First-principles data

With HSE06, we obtain for palmierite-type strontium orthovanadate (biaxially strained by +2% in the (10-10) plane) a strain normal to the (10-10) plane of -1.882 %. With HSE06, we obtain for strontium zincate (SrZnO2) in #166 (biaxially strained by +2% in the (10-10) plane) a strain normal to the (10-10) plane of -1.923 %. Calculations on Ru3Ir2Ni2 in R-3m (+1% biaxial strain in the (10-10) plane) with r²SCAN yield a strain normal to the (10-10) plane of -0.628 %. Calculations on Li4NCl in #166 (biaxially strained by -1.5% in the (10-10) plane) with PBEsol yield a strain normal to the (10-10) plane of 0.712 %. With r²SCAN, we obtain for ScIn3S6 in #148 (biaxially strained by +0.5% in the (10-10) plane) a strain normal to the (10-10) plane of -0.478 %. With HSE06, we obtain for 3R delafossite YCuO2 (biaxially strained by -2.4% in the (10-10) plane) a strain normal to the (10-10) plane of 1.951 %. Calculations on WRu4NiAl2 in R-3m (-1.2% biaxial strain in the (10-10) plane) with r²SCAN yield a strain normal to the (10-10) plane of 0.956 %.